Relaxed structures from a DFT study of Pt on Si's site next to Te on Si's site in Si (Fd-3m)

They can include metastable forms and reference structures, such as a clean host or a free molecule. Learned potentials proposed many of the starting structures, and made any amorphous part.

A periodic cell (PtSi214Te), relaxed in HSE06:
216
Lattice="16.3327 0 0 0 0 16.3327 0 -16.3327 0" pbc="T T T"
Si 11.662 -4.935 0.509
Si 8.705 -1.95 0.519
Si 11.587 -15.558 0.612
Si 0.672 -15.645 0.686
Si 6.128 -15.648 0.682
Si 3.401 -12.933 0.681
Si 8.842 -12.919 0.679
Si 14.299 -12.919 0.676
Si 0.684 -10.203 0.683
Si 6.109 -10.213 0.68
Si 11.57 -10.213 0.678
Si 3.382 -7.478 0.687
Si 8.837 -7.518 0.674
Si 14.295 -7.485 0.687
Si 6.1 -4.765 0.679
Si 0.642 -4.738 0.706
Si 3.39 -2.036 0.686
Si 14.218 -1.981 0.748
Si 4.762 -14.293 2.045
Si 10.215 -14.272 2.023
Si 15.675 -14.257 2.048
Si 2.049 -11.562 2.042
Si 7.476 -11.568 2.038
Si 12.935 -11.566 2.042
Si 4.735 -8.86 2.036
Si 10.204 -8.863 2.042
Si 15.657 -8.844 2.049
Si 7.423 -6.191 2.015
Si 2.019 -6.11 2.047
Te 10.176 -3.459 1.986
Si 4.752 -3.399 2.045
Si 2.027 -0.679 2.049
Si 12.947 -6.131 2.078
Si 15.594 -3.376 2.068
Si 7.496 -0.658 2.068
Si 12.846 -0.507 2.054
Si 3.4 -15.656 3.404
Si 8.956 -15.7 3.413
Si 14.301 -15.601 3.382
Si 6.144 -12.952 3.404
Si 0.699 -12.911 3.404
Si 11.577 -12.927 3.403
Si 3.4 -10.215 3.408
Si 8.84 -10.217 3.405
Si 14.295 -10.206 3.405
Si 0.665 -7.47 3.415
Si 6.086 -7.521 3.408
Si 11.562 -7.503 3.403
Si 3.39 -4.758 3.408
Si 0.655 -2.031 3.413
Si 6.128 -2.046 3.398
Pt 11.782 -2.027 3.416
Si 8.705 -4.925 3.494
Si 14.217 -4.695 3.463
Si 7.532 -14.328 4.744
Si 10.426 -0.718 4.728
Si 2.037 -14.297 4.766
Si 12.954 -14.267 4.771
Si 4.77 -11.586 4.759
Si 10.211 -11.572 4.762
Si 15.665 -11.559 4.768
Si 7.477 -8.859 4.765
Si 2.041 -8.839 4.764
Si 12.935 -8.849 4.771
Si 10.234 -6.153 4.803
Si 4.76 -6.119 4.763
Si 15.622 -6.099 4.768
Si 2.027 -3.395 4.765
Si 7.495 -3.376 4.786
Si 4.769 -0.681 4.763
Si 15.607 -0.681 4.763
Si 12.844 -3.389 4.937
Si 0.661 -15.662 6.114
Si 6.153 -15.664 6.113
Si 11.612 -15.632 6.145
Si 3.409 -12.943 6.123
Si 8.858 -12.943 6.119
Si 14.304 -12.912 6.132
Si 0.693 -10.204 6.129
Si 6.121 -10.222 6.125
Si 11.57 -10.211 6.126
Si 3.404 -7.483 6.127
Si 8.836 -7.504 6.136
Si 14.294 -7.488 6.135
Si 0.672 -4.758 6.132
Si 6.127 -4.762 6.129
Si 3.4 -2.041 6.121
Si 8.955 -2.032 6.078
Si 11.586 -4.831 6.219
Si 14.301 -2.061 6.176
Si 7.531 -0.7 7.45
Si 4.78 -14.303 7.474
Si 10.224 -14.289 7.488
Si 15.656 -14.289 7.488
Si 2.051 -11.575 7.484
Si 7.488 -11.583 7.476
Si 12.937 -11.562 7.491
Si 4.763 -8.852 7.482
Si 10.21 -8.859 7.494
Si 15.661 -8.849 7.488
Si 12.939 -6.181 7.547
Si 2.038 -6.123 7.483
Si 7.486 -6.126 7.491
Si 4.762 -3.4 7.484
Si 10.215 -3.421 7.505
Si 15.675 -3.396 7.519
Si 2.037 -0.678 7.48
Si 12.954 -0.673 7.51
Si 3.409 -15.654 8.834
Si 8.858 -15.658 8.834
Si 0.688 -12.931 8.845
Si 6.127 -12.937 8.84
Si 11.578 -12.929 8.847
Si 3.404 -10.21 8.847
Si 8.844 -10.221 8.841
Si 0.682 -7.483 8.85
Si 6.121 -7.491 8.843
Si 3.401 -4.763 8.844
Si 6.144 -2.041 8.825
Si 14.304 -15.645 8.865
Si 14.297 -10.204 8.852
Si 11.567 -7.52 8.881
Si 8.841 -4.765 8.859
Si 14.299 -4.768 8.858
Si 0.699 -2.04 8.865
Si 11.577 -2.041 8.85
Si 2.052 -14.293 10.202
Si 7.488 -14.3 10.194
Si 12.937 -14.285 10.215
Si 4.766 -11.574 10.203
Si 10.21 -11.577 10.199
Si 15.658 -11.57 10.207
Si 7.483 -8.855 10.199
Si 12.935 -8.86 10.226
Si 2.041 -8.848 10.207
Si 4.757 -6.13 10.202
Si 10.205 -6.132 10.212
Si 15.657 -6.124 10.217
Si 2.049 -3.402 10.215
Si 7.476 -3.406 10.209
Si 12.935 -3.402 10.211
Si 4.77 -0.685 10.191
Si 10.211 -0.682 10.205
Si 15.665 -0.676 10.218
Si 6.121 -15.652 11.555
Si 11.57 -15.651 11.566
Si 0.693 -15.648 11.572
Si 3.404 -12.93 11.567
Si 8.844 -12.935 11.555
Si 14.297 -12.925 11.573
Si 0.68 -10.206 11.57
Si 6.123 -10.212 11.565
Si 11.57 -10.221 11.556
Si 3.398 -7.486 11.569
Si 8.84 -7.494 11.562
Si 14.294 -7.484 11.574
Si 0.684 -4.761 11.574
Si 6.109 -4.765 11.564
Si 11.57 -4.766 11.564
Si 3.4 -2.036 11.562
Si 8.84 -2.039 11.56
Si 14.295 -2.039 11.57
Si 4.763 -14.295 12.925
Si 10.21 -14.283 12.918
Si 15.661 -14.289 12.928
Si 2.041 -11.569 12.928
Si 7.483 -11.577 12.922
Si 12.935 -11.551 12.917
Si 4.759 -8.851 12.926
Si 10.199 -8.873 12.904
Si 15.653 -8.843 12.934
Si 2.037 -6.125 12.934
Si 7.469 -6.136 12.915
Si 12.929 -6.121 12.93
Si 4.735 -3.408 12.917
Si 10.204 -3.403 12.914
Si 15.657 -3.395 12.933
Si 2.042 -0.68 12.938
Si 7.477 -0.68 12.918
Si 12.935 -0.673 12.928
Si 11.572 -7.527 14.25
Si 3.404 -15.65 14.294
Si 8.837 -15.641 14.273
Si 14.294 -15.641 14.288
Si 0.682 -12.927 14.294
Si 6.121 -12.934 14.286
Si 11.567 -12.896 14.257
Si 3.398 -10.207 14.29
Si 8.84 -10.215 14.283
Si 14.294 -10.202 14.293
Si 0.675 -7.48 14.296
Si 6.112 -7.487 14.29
Si 3.382 -4.757 14.299
Si 8.837 -4.77 14.259
Si 14.295 -4.758 14.291
Si 0.666 -2.029 14.307
Si 6.086 -2.036 14.256
Si 11.562 -2.041 14.274
Si 12.939 -14.23 15.596
Si 4.757 -11.575 15.647
Si 10.205 -11.565 15.645
Si 7.469 -8.861 15.641
Si 10.17 -6.198 15.578
Si 4.745 -6.127 15.649
Si 7.423 -3.43 15.586
Si 12.947 -3.366 15.646
Si 10.234 -0.641 15.624
Si 2.038 -14.294 15.654
Si 7.486 -14.286 15.651
Si 15.657 -11.56 15.653
Si 2.037 -8.843 15.652
Si 12.929 -8.846 15.656
Si 15.649 -6.115 15.661
Si 2.019 -3.397 15.666
Si 4.76 -0.681 15.658
Si 15.623 -0.676 15.676

A periodic cell (PtSi214Te, charge +1, net moment 1 μB), relaxed in HSE06:
216
Lattice="16.3327 0 0 0 0 16.3327 0 -16.3327 0" pbc="T T T"
Si 6.088 -15.618 0.631
Si 11.762 -4.956 0.575
Pt 8.866 -2.054 0.614
Si 0.681 -15.65 0.679
Si 11.567 -15.623 0.666
Si 3.398 -12.925 0.67
Si 8.841 -12.924 0.671
Si 14.3 -12.921 0.682
Si 0.696 -10.223 0.678
Si 6.123 -10.208 0.679
Si 11.572 -10.215 0.679
Si 3.394 -7.494 0.682
Si 8.85 -7.504 0.688
Si 14.34 -7.535 0.677
Si 0.687 -4.767 0.679
Si 6.095 -4.76 0.669
Si 3.396 -2.036 0.672
Si 14.31 -2.045 0.688
Si 7.479 -0.684 1.863
Si 4.752 -14.28 2.032
Si 10.214 -14.275 2.033
Si 15.659 -14.285 2.039
Si 2.049 -11.576 2.041
Si 7.485 -11.569 2.038
Si 12.934 -11.57 2.043
Si 4.758 -8.855 2.039
Si 10.21 -8.865 2.046
Si 2.041 -6.13 2.044
Si 7.456 -6.147 2.014
Si 4.744 -3.409 2.035
Si 15.67 -3.405 2.046
Si 2.041 -0.679 2.038
Si 12.952 -0.651 2.014
Si 15.683 -8.878 2.052
Si 13.015 -6.21 2.083
Te 10.333 -3.528 2.159
Si 8.844 -15.693 3.315
Si 6.158 -2.04 3.32
Si 3.41 -15.656 3.392
Si 14.304 -15.641 3.409
Si 0.69 -12.934 3.404
Si 6.128 -12.938 3.392
Si 11.57 -12.925 3.404
Si 3.407 -10.218 3.404
Si 8.844 -10.217 3.407
Si 14.3 -10.22 3.408
Si 0.692 -7.496 3.408
Si 6.114 -7.499 3.41
Si 11.578 -7.522 3.414
Si 3.395 -4.766 3.406
Si 14.328 -4.773 3.414
Si 0.689 -2.039 3.408
Si 8.74 -4.953 3.582
Si 11.759 -1.935 3.582
Si 7.494 -14.322 4.726
Si 4.79 -0.689 4.729
Si 2.051 -14.297 4.762
Si 12.93 -14.287 4.762
Si 4.77 -11.579 4.762
Si 10.21 -11.572 4.769
Si 15.66 -11.579 4.768
Si 2.051 -8.855 4.768
Si 7.487 -8.855 4.768
Si 12.943 -8.867 4.781
Si 10.243 -6.207 4.844
Si 4.759 -6.125 4.763
Si 15.672 -6.139 4.781
Si 2.043 -3.405 4.77
Si 7.465 -3.377 4.77
Si 13.012 -3.438 4.844
Si 10.182 -0.661 4.769
Si 15.66 -0.681 4.768
Si 0.688 -15.652 6.125
Si 6.132 -15.66 6.105
Si 11.571 -15.645 6.128
Si 3.406 -12.934 6.121
Si 8.847 -12.949 6.106
Si 14.296 -12.935 6.128
Si 0.684 -10.212 6.127
Si 6.124 -10.216 6.125
Si 11.571 -10.219 6.138
Si 3.408 -7.491 6.129
Si 14.296 -7.491 6.136
Si 0.691 -4.766 6.139
Si 6.117 -4.766 6.129
Si 3.42 -2.042 6.108
Si 8.853 -2.048 6.134
Si 8.841 -7.533 6.173
Si 11.575 -4.77 6.158
Si 14.338 -2.036 6.173
Si 4.77 -14.297 7.472
Si 10.205 -14.29 7.488
Si 15.656 -14.296 7.487
Si 2.045 -11.573 7.485
Si 7.488 -11.58 7.477
Si 12.936 -11.577 7.493
Si 4.769 -8.851 7.487
Si 10.217 -8.872 7.518
Si 15.658 -8.853 7.492
Si 2.05 -6.13 7.493
Si 7.488 -6.123 7.491
Si 12.939 -6.134 7.508
Si 4.763 -3.4 7.489
Si 10.209 -3.404 7.502
Si 15.677 -3.411 7.518
Si 2.052 -0.683 7.477
Si 7.484 -0.679 7.483
Si 12.928 -0.683 7.491
Si 3.406 -15.651 8.837
Si 8.845 -15.652 8.847
Si 14.288 -15.65 8.848
Si 0.681 -12.93 8.845
Si 6.123 -12.933 8.837
Si 3.402 -10.208 8.845
Si 6.123 -7.483 8.848
Si 6.125 -2.04 8.847
Si 11.568 -12.933 8.85
Si 8.842 -10.219 8.857
Si 14.292 -10.21 8.851
Si 0.682 -7.487 8.851
Si 11.567 -7.487 8.866
Si 3.406 -4.763 8.851
Si 8.843 -4.763 8.858
Si 14.292 -4.762 8.866
Si 0.692 -2.037 8.857
Si 11.568 -2.038 8.857
Si 2.042 -14.291 10.2
Si 7.482 -14.287 10.202
Si 12.929 -14.294 10.212
Si 4.764 -11.569 10.2
Si 10.208 -11.568 10.206
Si 15.653 -11.57 10.209
Si 2.043 -8.848 10.209
Si 7.486 -8.836 10.213
Si 12.933 -8.849 10.215
Si 4.767 -6.123 10.213
Si 10.205 -6.118 10.222
Si 15.654 -6.128 10.215
Si 2.041 -3.403 10.207
Si 7.483 -3.397 10.214
Si 12.924 -3.4 10.221
Si 4.76 -0.676 10.202
Si 10.203 -0.678 10.214
Si 15.643 -0.68 10.211
Si 0.673 -15.647 11.56
Si 6.118 -15.645 11.562
Si 11.562 -15.649 11.574
Si 3.399 -12.926 11.56
Si 8.84 -12.915 11.555
Si 14.287 -12.928 11.568
Si 0.679 -10.206 11.569
Si 6.12 -10.2 11.561
Si 11.567 -10.208 11.569
Si 3.401 -7.482 11.569
Si 8.841 -7.468 11.587
Si 14.291 -7.485 11.575
Si 0.681 -4.762 11.569
Si 6.122 -4.755 11.576
Si 11.557 -4.751 11.587
Si 3.389 -2.034 11.555
Si 8.837 -2.031 11.577
Si 14.276 -2.036 11.584
Si 4.756 -14.284 12.922
Si 10.204 -14.263 12.907
Si 15.649 -14.289 12.925
Si 2.04 -11.566 12.926
Si 7.481 -11.557 12.918
Si 12.929 -11.566 12.93
Si 4.763 -8.842 12.926
Si 10.203 -8.847 12.927
Si 15.651 -8.846 12.932
Si 2.039 -6.124 12.93
Si 12.925 -6.12 12.93
Si 4.736 -3.398 12.909
Si 10.193 -3.386 12.95
Si 15.653 -3.398 12.926
Si 2.029 -0.675 12.918
Si 7.472 -0.667 12.929
Si 7.482 -6.096 12.96
Si 12.906 -0.676 12.955
Si 3.378 -15.637 14.273
Si 8.828 -15.599 14.256
Si 14.288 -15.647 14.291
Si 0.672 -12.924 14.286
Si 6.11 -12.906 14.274
Si 11.567 -12.925 14.288
Si 3.397 -10.2 14.286
Si 8.844 -10.206 14.288
Si 14.289 -10.206 14.289
Si 0.679 -7.484 14.29
Si 6.12 -7.481 14.293
Si 11.569 -7.49 14.284
Si 3.398 -4.761 14.288
Si 14.296 -4.764 14.284
Si 8.821 -4.693 14.346
Si 0.679 -2.039 14.288
Si 6.071 -2.02 14.258
Si 11.506 -2.014 14.339
Si 2.03 -14.282 15.645
Si 7.469 -14.258 15.627
Si 12.944 -14.273 15.647
Si 4.755 -11.558 15.645
Si 10.206 -11.566 15.648
Si 7.481 -8.848 15.648
Si 4.746 -6.137 15.649
Si 10.178 -6.138 15.636
Si 2.038 -3.401 15.648
Si 12.944 -3.372 15.634
Si 4.728 -0.663 15.627
Si 15.653 -0.675 15.648
Si 15.653 -11.563 15.65
Si 2.036 -8.847 15.651
Si 12.929 -8.85 15.655
Si 15.655 -6.124 15.655
Si 7.381 -3.312 15.678
Si 10.127 -0.577 15.667

A periodic cell (PtSi214Te, charge +2), relaxed in HSE06:
216
Lattice="16.3327 0 0 0 0 16.3327 0 -16.3327 0" pbc="T T T"
Si 6.114 -15.652 0.674
Si 0.677 -15.648 0.683
Si 11.558 -15.645 0.695
Si 3.401 -12.933 0.676
Si 8.842 -12.928 0.685
Si 14.285 -12.918 0.695
Si 0.681 -10.211 0.677
Si 6.125 -10.21 0.678
Si 11.567 -10.202 0.685
Si 3.409 -7.493 0.67
Si 8.849 -7.485 0.678
Si 14.292 -7.474 0.674
Si 0.681 -4.765 0.675
Si 6.133 -4.769 0.67
Si 11.573 -4.761 0.676
Si 3.404 -2.041 0.675
Si 8.851 -2.041 0.677
Si 14.288 -2.037 0.683
Si 4.762 -14.29 2.038
Si 15.65 -14.288 2.043
Si 2.041 -11.572 2.036
Si 7.484 -11.568 2.043
Si 4.766 -8.85 2.037
Si 15.648 -8.86 2.027
Si 10.207 -8.844 2.043
Si 2.045 -6.135 2.024
Si 7.49 -6.126 2.037
Si 12.93 -6.122 2.038
Si 4.775 -3.405 2.024
Si 10.212 -3.401 2.036
Si 15.65 -3.405 2.033
Si 2.045 -0.678 2.033
Si 7.5 -0.675 2.027
Si 12.927 -0.677 2.043
Si 10.202 -14.285 2.054
Si 12.925 -11.563 2.054
Si 3.405 -15.655 3.396
Si 8.853 -15.652 3.413
Si 14.288 -15.649 3.402
Si 0.677 -12.927 3.399
Si 6.127 -12.935 3.4
Si 11.568 -12.929 3.412
Si 3.409 -10.218 3.395
Si 8.849 -10.21 3.402
Si 14.292 -10.213 3.413
Si 0.692 -7.518 3.369
Si 6.132 -7.493 3.395
Si 11.575 -7.487 3.4
Si 3.42 -4.78 3.378
Si 8.858 -4.769 3.395
Si 14.295 -4.765 3.396
Si 6.158 -2.052 3.369
Si 0.686 -2.046 3.383
Si 11.566 -2.038 3.399
Si 15.648 -6.177 4.71
Si 2.054 -3.414 4.722
Si 4.817 -0.675 4.71
Si 15.66 -0.687 4.744
Si 2.048 -14.28 4.754
Si 7.489 -14.29 4.766
Si 12.934 -14.294 4.774
Si 4.768 -11.575 4.759
Si 10.208 -11.569 4.769
Si 15.654 -11.585 4.78
Si 2.045 -8.863 4.753
Si 7.49 -8.85 4.761
Si 12.93 -8.849 4.766
Si 4.773 -6.133 4.754
Si 10.214 -6.128 4.759
Si 7.503 -3.405 4.753
Si 12.92 -3.408 4.754
Si 10.224 -0.681 4.78
Si 0.725 -4.855 6.033
Si 3.495 -2.085 6.033
Si 6.131 -15.655 6.123
Si 0.657 -15.634 6.105
Si 3.402 -12.927 6.125
Si 8.851 -12.933 6.126
Si 0.681 -10.212 6.123
Si 6.133 -10.218 6.119
Si 11.573 -10.212 6.126
Si 3.42 -7.51 6.108
Si 8.858 -7.493 6.119
Si 14.295 -7.491 6.123
Si 6.15 -4.78 6.108
Si 11.567 -4.762 6.125
Si 8.852 -2.041 6.123
Si 14.274 -2.017 6.105
Si 11.592 -15.647 6.152
Si 14.287 -12.952 6.152
Si 15.539 -3.608 7.28
Si 2.248 -0.566 7.279
Si 4.773 -14.28 7.479
Si 10.211 -14.291 7.496
Si 15.657 -14.321 7.548
Si 2.043 -11.567 7.485
Si 7.491 -11.572 7.486
Si 12.93 -11.571 7.496
Si 4.775 -8.863 7.482
Si 10.212 -8.852 7.486
Si 15.65 -8.855 7.482
Si 2.054 -6.165 7.473
Si 7.503 -6.135 7.482
Si 12.92 -6.134 7.479
Si 4.805 -3.414 7.473
Si 10.206 -3.403 7.485
Si 7.495 -0.678 7.482
Si 12.961 -0.684 7.548
Te 0.839 -2.199 8.688
Si 6.128 -12.927 8.85
Si 3.404 -10.212 8.846
Si 8.851 -10.211 8.846
Si 0.686 -7.505 8.842
Si 6.158 -7.518 8.835
Si 11.566 -7.488 8.85
Si 3.495 -4.855 8.802
Si 8.852 -4.765 8.846
Si 6.145 -2.046 8.842
Si 3.423 -15.634 8.87
Si 8.844 -15.648 8.85
Si 0.674 -12.913 8.853
Si 11.546 -12.907 8.851
Si 14.288 -10.204 8.85
Si 14.274 -4.783 8.87
Si 11.553 -2.035 8.853
Si 14.252 -15.612 8.992
Si 1.979 -14.321 10.203
Si 7.484 -14.288 10.21
Si 4.747 -11.585 10.206
Si 10.197 -11.557 10.22
Si 15.642 -11.56 10.218
Si 2.045 -8.855 10.21
Si 7.5 -8.86 10.212
Si 12.927 -8.844 10.21
Si 4.817 -6.177 10.212
Si 10.224 -6.108 10.206
Si 15.66 -6.144 10.2
Si 7.495 -3.405 10.21
Si 12.961 -3.34 10.203
Si 4.784 -0.687 10.2
Si 10.2 -0.67 10.218
Pt 15.67 -0.697 10.19
Si 12.878 -14.238 10.261
Si 2.248 -3.608 10.321
Si 0.535 -15.612 11.608
Si 6.125 -15.649 11.572
Si 11.527 -15.626 11.594
Si 3.375 -12.952 11.573
Si 8.832 -12.918 11.575
Si 14.266 -12.887 11.594
Si 0.677 -10.204 11.572
Si 6.114 -10.213 11.568
Si 11.558 -10.192 11.575
Si 3.404 -7.491 11.565
Si 8.853 -7.474 11.568
Si 14.288 -7.485 11.572
Si 0.657 -4.783 11.586
Si 6.131 -4.765 11.565
Si 11.592 -4.736 11.573
Si 3.423 -2.017 11.586
Si 8.844 -2.037 11.572
Si 14.252 -1.896 11.608
Si 4.753 -14.294 12.926
Si 2.031 -11.571 12.929
Si 7.474 -11.563 12.935
Si 4.762 -8.849 12.93
Si 10.202 -8.834 12.935
Si 15.65 -8.844 12.933
Si 2.048 -6.134 12.94
Si 7.489 -6.122 12.93
Si 12.934 -6.114 12.926
Si 4.773 -3.408 12.94
Si 10.211 -3.392 12.929
Si 15.657 -3.34 12.899
Si 1.979 -0.684 12.899
Si 7.484 -0.677 12.933
Si 10.179 -14.269 12.951
Si 15.599 -14.238 12.982
Si 12.909 -11.539 12.951
Si 12.878 -0.626 12.982
Si 3.375 -15.647 14.268
Si 8.832 -15.645 14.302
Si 14.266 -15.626 14.333
Si 0.676 -12.907 14.314
Si 6.115 -12.929 14.292
Si 11.557 -12.917 14.303
Si 3.401 -10.212 14.287
Si 8.842 -10.202 14.293
Si 14.285 -10.192 14.302
Si 0.677 -7.488 14.294
Si 6.127 -7.487 14.285
Si 11.568 -7.475 14.292
Si 3.402 -4.762 14.293
Si 8.851 -4.761 14.287
Si 14.287 -4.736 14.268
Si 0.674 -2.035 14.307
Si 6.128 -2.038 14.294
Si 11.547 -2.037 14.313
Si 2.031 -14.291 15.649
Si 2.041 -8.852 15.648
Si 4.768 -6.128 15.646
Si 15.654 -6.108 15.636
Si 7.491 -3.401 15.648
Si 12.93 -3.392 15.649
Si 4.747 -0.681 15.636
Si 7.474 -14.285 15.658
Si 12.909 -14.269 15.681
Si 4.759 -11.569 15.652
Si 10.199 -11.559 15.661
Si 15.64 -11.557 15.663
Si 7.484 -8.844 15.652
Si 12.925 -8.834 15.658
Si 10.208 -6.119 15.652
Si 2.043 -3.403 15.654
Si 10.197 -0.667 15.663
Si 15.642 -0.67 15.66

A periodic cell (PtSi214Te, charge +1, net moment 1 μB), relaxed in HSE06:
216
Lattice="16.3327 0 0 0 0 16.3327 0 -16.3327 0" pbc="T T T"
Si 0.677 -15.651 0.68
Si 6.116 -15.654 0.669
Si 11.557 -15.647 0.693
Si 3.401 -12.936 0.67
Si 8.839 -12.93 0.68
Si 14.285 -12.921 0.691
Si 0.68 -10.215 0.673
Si 6.124 -10.211 0.676
Si 11.565 -10.206 0.682
Si 3.407 -7.494 0.67
Si 8.848 -7.486 0.679
Si 14.29 -7.486 0.686
Si 0.683 -4.768 0.679
Si 6.132 -4.769 0.671
Si 11.569 -4.762 0.683
Si 3.408 -2.043 0.678
Si 8.846 -2.042 0.681
Si 14.287 -2.039 0.683
Si 4.764 -14.291 2.033
Si 10.199 -14.286 2.049
Si 15.651 -14.289 2.041
Si 2.043 -11.573 2.031
Si 7.484 -11.568 2.041
Si 12.925 -11.563 2.049
Si 4.766 -8.851 2.037
Si 15.65 -8.862 2.026
Si 10.208 -8.845 2.043
Si 2.047 -6.134 2.029
Si 7.49 -6.126 2.039
Si 12.929 -6.123 2.042
Si 4.777 -3.405 2.03
Si 10.208 -3.401 2.041
Si 15.651 -3.406 2.034
Si 2.047 -0.678 2.032
Si 7.496 -0.675 2.03
Si 12.927 -0.678 2.043
Si 3.407 -15.653 3.394
Si 8.851 -15.652 3.412
Si 14.287 -15.647 3.401
Si 0.678 -12.924 3.395
Si 6.126 -12.935 3.399
Si 11.565 -12.928 3.406
Si 3.407 -10.217 3.394
Si 8.848 -10.209 3.401
Si 14.29 -10.202 3.401
Si 0.691 -7.517 3.371
Si 6.131 -7.491 3.396
Si 11.572 -7.485 3.403
Si 3.42 -4.777 3.382
Si 8.854 -4.767 3.4
Si 14.294 -4.763 3.399
Si 6.157 -2.05 3.377
Si 0.685 -2.044 3.384
Si 11.565 -2.036 3.402
Si 15.649 -6.174 4.714
Si 2.053 -3.411 4.726
Si 4.812 -0.675 4.717
Si 15.66 -0.684 4.745
Si 2.049 -14.28 4.75
Si 7.487 -14.289 4.766
Si 12.931 -14.286 4.767
Si 4.768 -11.574 4.758
Si 10.208 -11.567 4.767
Si 15.654 -11.56 4.755
Si 2.047 -8.859 4.754
Si 7.49 -8.849 4.762
Si 12.929 -8.846 4.765
Si 4.775 -6.129 4.758
Si 10.214 -6.124 4.764
Si 7.505 -3.401 4.762
Si 12.923 -3.403 4.759
Si 10.225 -0.674 4.78
Si 0.722 -4.849 6.039
Si 3.483 -2.077 6.042
Si 6.13 -15.654 6.126
Si 0.653 -15.623 6.102
Si 3.402 -12.926 6.124
Si 8.852 -12.933 6.126
Si 14.287 -12.912 6.111
Si 0.683 -10.208 6.12
Si 6.132 -10.216 6.119
Si 11.569 -10.205 6.125
Si 3.42 -7.505 6.11
Si 8.854 -7.488 6.121
Si 14.294 -7.489 6.125
Si 6.147 -4.773 6.115
Si 11.569 -4.759 6.129
Si 8.861 -2.039 6.13
Si 14.274 -2.011 6.111
Si 11.597 -15.648 6.151
Si 15.546 -3.596 7.292
Si 2.221 -0.574 7.296
Si 4.767 -14.284 7.483
Si 10.214 -14.288 7.493
Si 15.64 -14.262 7.488
Si 2.044 -11.562 7.484
Si 7.49 -11.572 7.486
Si 12.927 -11.564 7.488
Si 4.777 -8.858 7.483
Si 15.651 -8.853 7.482
Si 10.208 -8.847 7.487
Si 2.053 -6.162 7.476
Si 7.505 -6.126 7.487
Si 12.923 -6.129 7.485
Si 4.797 -3.409 7.479
Si 10.226 -3.39 7.498
Si 7.497 -0.677 7.486
Si 12.982 -0.654 7.552
Te 0.798 -2.167 8.721
Si 0.673 -12.912 8.84
Si 6.128 -12.929 8.849
Si 3.408 -10.21 8.844
Si 8.846 -10.207 8.846
Si 14.287 -10.205 8.848
Si 0.685 -7.504 8.844
Si 6.157 -7.51 8.838
Si 3.483 -4.845 8.811
Si 8.861 -4.757 8.849
Si 6.141 -2.042 8.845
Si 3.408 -15.632 8.872
Si 8.853 -15.649 8.852
Si 14.312 -15.548 8.933
Si 11.547 -12.902 8.851
Si 11.565 -7.486 8.851
Si 14.274 -4.777 8.877
Si 11.589 -2.026 8.862
Si 1.957 -14.327 10.21
Si 7.486 -14.291 10.209
Si 12.896 -14.238 10.228
Si 4.747 -11.587 10.207
Si 10.194 -11.555 10.214
Si 15.643 -11.562 10.213
Si 2.047 -8.855 10.21
Si 7.496 -8.858 10.212
Si 12.927 -8.845 10.21
Si 4.812 -6.171 10.213
Si 10.225 -6.108 10.213
Si 15.66 -6.143 10.204
Si 7.497 -3.402 10.211
Si 12.981 -3.337 10.234
Si 4.773 -0.686 10.201
Si 10.216 -0.67 10.218
Pt 15.585 -0.696 10.192
Si 2.221 -3.592 10.314
Si 6.122 -15.651 11.57
Si 0.503 -15.65 11.569
Si 11.568 -15.638 11.582
Si 3.367 -12.958 11.561
Si 8.841 -12.926 11.573
Si 14.266 -12.895 11.586
Si 0.677 -10.207 11.57
Si 6.116 -10.218 11.566
Si 11.557 -10.195 11.574
Si 3.407 -7.494 11.568
Si 8.851 -7.476 11.568
Si 14.287 -7.487 11.574
Si 0.653 -4.786 11.598
Si 6.13 -4.762 11.566
Si 11.597 -4.737 11.573
Si 3.408 -2.016 11.589
Si 8.853 -2.036 11.571
Si 14.311 -1.957 11.672
Si 4.744 -14.299 12.922
Si 10.201 -14.284 12.936
Si 2.031 -11.577 12.926
Si 7.476 -11.572 12.931
Si 12.913 -11.544 12.945
Si 4.764 -8.855 12.93
Si 10.199 -8.839 12.934
Si 15.651 -8.847 12.932
Si 2.049 -6.137 12.94
Si 7.487 -6.122 12.931
Si 12.931 -6.121 12.934
Si 4.767 -3.405 12.937
Si 10.214 -3.395 12.933
Si 1.956 -0.678 12.892
Si 7.486 -0.679 12.929
Si 15.603 -14.255 12.965
Si 15.64 -3.4 12.959
Si 12.896 -0.661 12.983
Si 3.367 -15.66 14.262
Si 8.841 -15.648 14.294
Si 14.266 -15.635 14.325
Si 0.671 -12.919 14.302
Si 6.112 -12.936 14.285
Si 11.561 -12.922 14.298
Si 3.401 -10.217 14.284
Si 8.839 -10.208 14.29
Si 14.285 -10.196 14.299
Si 0.678 -7.493 14.296
Si 6.126 -7.489 14.286
Si 11.565 -7.482 14.292
Si 3.402 -4.764 14.295
Si 8.851 -4.762 14.287
Si 14.287 -4.777 14.309
Si 0.673 -2.048 14.308
Si 6.127 -2.038 14.291
Si 11.547 -2.037 14.319
Si 2.031 -14.294 15.644
Si 7.476 -14.289 15.649
Si 4.761 -11.572 15.648
Si 2.043 -8.856 15.647
Si 4.768 -6.129 15.647
Si 7.49 -3.402 15.648
Si 4.746 -0.681 15.633
Si 12.913 -14.276 15.676
Si 10.2 -11.565 15.656
Si 15.642 -11.564 15.656
Si 7.484 -8.847 15.652
Si 12.925 -8.839 15.658
Si 10.207 -6.121 15.653
Si 15.654 -6.133 15.66
Si 2.044 -3.404 15.658
Si 12.927 -3.4 15.656
Si 10.194 -0.673 15.666
Si 15.643 -0.675 15.658
